Calculated properties

Sc3InN4 (Cmmm), -1.2% biaxial strain in the (001) plane by DFT (PBE) => mean electron effective mass 0.30 electron masses
zinc-blende aluminum arsenide (F-43m) by RPBE+D4 => mean electronic relative permittivity 9.042, long-wavelength refractive index (mean over directions) 3.007, birefringence (extraordinary less ordinary index) 0.000 [observed: electronic permittivity 8.16 (300 K), refractive index 3.2 (zincblende, 298 K)]
Ga2Al2SiO8 (C2/m), +1.6% biaxial strain in the (001) plane, other dimensions held by DFT (PBE) => mean electron effective mass 0.35 electron masses
NbMoPt4Si6 (Pm), uniaxial strain ∥ [010]: -1.5% by LAK => density of states within about 0.4 eV of the Fermi level 0.222 states/eV per atom, energy relative to the unstrained cell 2.260 meV/atom, uniaxial stress, positive in tension -3.058 GPa